{"compound": "ZnTe", "space_group": "P63/mmc", "system": "on the lattice of MnTe", "method": "r2SCAN", "computed VBM–CBM gap [eV]": 0.00, "expt.": "unstrained ZnTe (sphalerite, F-43m): band gap 2.25 eV (at Γ)"}
{"compound": "InGaPAs", "space_group": "P3m1", "system": "-1% [0001] uniaxial strain", "method": "GW (G0W0 from PBE)", "computed VBM–CBM gap [eV]": 0.59}
{"compound": "InAlO3 (indium aluminum oxide)", "space_group": "R32", "method": "RPBE", "computed VBM–CBM gap [eV]": 2.45}
{"compound": "TiSiC2", "space_group": "P3m1", "method": "HSE06", "computed VBM–CBM gap [eV]": 1.89}
{"compound": "Li4OI2", "system": "2D slab, biaxially strained in plane by +1.5%", "method": "HSE06", "computed VBM–CBM gap [eV]": 5.36}
{"compound": "GaBNAs", "space_group": "P-6m2", "method": "PBE+D3(BJ)", "computed VBM–CBM gap [eV]": 0.59}
{"compound": "GaBSb2", "space_group": "R3m", "method": "LDA", "computed VBM–CBM gap [eV]": 0.00}
{"compound": "In4B4As3Sb5", "space_group": "Pmm2", "system": "-0.75% [100] uniaxial strain", "method": "r2SCAN", "computed VBM–CBM gap [eV]": 0.00}